Calculated properties

An O atom (bonded to 2 In, 1 Ga and 1 Zn; 3.38 Å from the defect) at an O vacancy holding one H (charge +1; as H on metal; the missing O was bonded to 1 Ga and 2 Zn; nearest metals Ga at 1.6 Å, Zn at 2.0 Å, Zn at 2.1 Å, Zn at 3.4 Å and Ga at 3.6 Å) in low-density amorphous structure of InGaZnO₄ at 5.24 grams per cubic centimetre was studied in DFT-r2SCAN (remark: such values missed their lab check; a learned potential made the glass; the sign means little, as η is near 1), where its C_Q(¹⁷O) equals 2.07 MHz and its quadrupole asymmetry parameter η equals 0.92.